We ran DFT (PBEsol) on Cl3F3GaTl (space group No. 1) and found that its bulk modulus B is 22 GPa.

When Sb2Sc3Zr (space group No. 115) is calculated with PET-MAD-S 1.6 (machine-learned potential) (remark: without LO-TO splitting), the ω_max(Γ) is 267 cm^-1.

When InN3ScY (space group No. 44) is calculated with PET-OMat-S (machine-learned potential), the cell volume per atom is 13.1 Å^3/atom.

When MgPb2Se3 (space group No. 164) (ε_biax = -2.4% in the (0001) plane) is calculated with DFT (LDA), the energy difference ΔE with respect to the unstrained lattice is 8.757 meV per atom and the direction-averaged in-plane stress σ_ip (positive for tension) is -2.412 GPa.

When CaO3 (space group No. 41) (ε_biax = +1.5% in the (001) plane) is calculated with hybrid DFT (HSE06), the theoretical min. direct gap is 4.634 eV.

When β-O3Te ([0001] axis strained uniaxially by -1.5%) is calculated with RS-DDH, the theoretical min. direct gap is 3.382 eV.

We ran MACE-MPA-0 (machine-learned potential) on AlHfPd2 (space group No. 123) and found that its elastic constant C44 is 60.89 GPa and its Poisson's ratio (Hill) is 0.368.

When Ta3FeRh2 (space group P4/mmm) is calculated with OFR2, the formation energy per atom is -0.31 eV/atom.